Computed values

Crystal; Case; Method; Remark; 300 K lattice thermal conductivity at a defect density of 1E17 cm-3 [W/mK]; Lattice thermal conductivity (LTC) with 1 × 10^18 defects/cm^3 at T = 300 K [W/mK]; κ_lat(300 K) at a defect concentration of 1×10¹⁹ cm⁻³ [W/mK]; κ_latt(300 K) at a defect concentration of 1×10²⁰ cm⁻³ [W/mK]
3C-silicon carbide; Pd_Si center, defects of charge +2, ignoring scattering from mobile carriers; HSE06 (partly with r²SCAN force constants) + T-matrix and Boltzmann transport; "the same calculation in r2SCAN missed its lab check on dopants that give free carriers; the defect's scattering is probably a little low; may not be converged in the phonon mesh; from a small supercell, whose images affect the defect strongly"; 536; 504; 401; 208